Simulation summary

GGA-PBEsol predicts that PbAl2SnO6 (lead aluminum tin oxide) in No. 38 has a formation energy of -2.1 eV per atom.
r²SCAN predicts that SrLaVO4 in Cmcm has a formation energy of -3.2 eV per atom.
GGA-PBEsol predicts that SrMg4O5 in C2/m has a formation energy of -2.7 eV per atom.
r²SCAN gives Cd3Hg9S10Se2 in No. 6 a formation energy of -0.3 eV per atom.
r²SCAN gives Ba3NiRu2Ir3Sb2As4 in No. 1 a formation energy of -0.7 eV per atom.
HSE06+D3(BJ) predicts that VSn2Se6 in R-3 (remark: not the ground state; doubtful: it includes the strain energy of another functional's geometry) has a formation energy of -0.4 eV per atom.
r²SCAN gives BaSr4Au2O8 (barium strontium gold oxide) in No. 139 a formation energy of -2.2 eV per atom.
r²SCAN predicts that Ga2Al3O8 (gallium aluminum oxide) in No. 12 has a formation energy of -2.6 eV per atom.